DFT results

- V6AgAu (space group Pm-3): PET-MAD-S 1.6 (machine-learned potential) polycrystalline P-wave velocity 5.213 km/s, isotropic aggregate VS 2.401 km/s, Debye characteristic temperature from elastic data 331.7 K
- orthorhombic AgMnSe4Sn (space group Imma): PBEsol polycrystalline P-wave velocity 3.746 km/s, isotropic aggregate VS 1.834 km/s, Debye characteristic temperature from elastic data 216.0 K
- cubic Ag3S4Zr (space group P-43m): PET-OMat-S (machine-learned potential) polycrystalline P-wave velocity 3.267 km/s, isotropic aggregate VS 2.039 km/s, Debye characteristic temperature from elastic data 218.2 K
- orthorhombic Cd7Gd3 (space group Cmmm): r2SCAN polycrystalline P-wave velocity 3.092 km/s, isotropic aggregate VS 1.479 km/s, Debye characteristic temperature from elastic data 171.8 K